Computed values

* Ti5GaSb3 (P63/mcm), temperature: 300: r2SCAN r2SCAN BTE 4ph share of heat-carrying phonon scattering at T = 300 K 3.9 %, κ-weighted median phonon MFP (r2SCAN, BTE, 300 K) 26.0 nm
* NiCoS4 (P21/c), temperature: 300: r2SCAN r2SCAN BTE 4ph share of heat-carrying phonon scattering at T = 300 K 8.3 %, κ-weighted median phonon MFP (r2SCAN, BTE, 300 K) 21.7 nm
* antiperovskite Ti3InC (Pm-3m), temperature: 300: r2SCAN r2SCAN BTE 4ph share of heat-carrying phonon scattering at T = 300 K 7.0 %, κ-weighted median phonon MFP (r2SCAN, BTE, 300 K) 18.4 nm